Simulation summary

## Cd7HgS7Se (R3m), +2% uniaxial strain along [0001]
r2SCAN meta-GGA results
calculated lowest direct band-gap energy E_dir: 0.527 eV

## BaBe₂ZnB₂O₆F₂ (P-3), at p = 2 GPa
PBE0 results
calculated lowest direct band-gap energy E_dir: 8.315 eV

## Ga₂AlAsSe₃ (Cm)
HSE06 hybrid DFT results
calculated lowest direct band-gap energy E_dir: 1.378 eV

## yttrium silver telluride YAgTe₂ (P-3m1)
AM05+U results
calculated lowest direct band-gap energy E_dir: 0.897 eV

## Ga₃Al₃Sb₂PAs₃ (Cm), uniaxial [100] strain of +3%
HSE06 hybrid DFT results
calculated lowest direct band-gap energy E_dir: 1.607 eV
m_h* (harmonic average over directions): 0.194 m0
energy relative to the unstrained structure: 7.353 meV/atom
uniaxial stress (tension positive): 3.320 GPa

## gallium(III) phosphide (R-3m)
WC+SOC results
calculated lowest direct band-gap energy E_dir: 1.132 eV
expt.: GaP (zincblende, F-43m): smallest direct gap = 2.78 eV (300 K, at zone centre)

## GaBPAs (R3m), +1.2% (0001) biaxial strain
GW (G0W0 from r2SCAN) results
calculated lowest direct band-gap energy E_dir: 1.919 eV

## CaPb2Hf3O9 (Cmmm), at 1.5 GPa
GW (G0W0 from PBE) results
calculated lowest direct band-gap energy E_dir: 3.778 eV

## zinc niobium vanadium oxide ZnNbVO₆ (Cm), uniaxial [100] strain of -1%
M08-HX results
calculated lowest direct band-gap energy E_dir: 7.431 eV

## GaAl5As6 (Pmm2), +2.4% biaxial strain in the (001) plane, other dimensions held
r2SCAN meta-GGA results
calculated lowest direct band-gap energy E_dir: 1.695 eV

## C₆H₂F₄O₂ (P2₁/c)
r2SCAN+D3(BJ) results
calculated lowest direct band-gap energy E_dir: 3.346 eV

## Pb₄SnSTe₂Se₂ (C2/m)
HSE06 hybrid DFT results
calculated lowest direct band-gap energy E_dir: 0.683 eV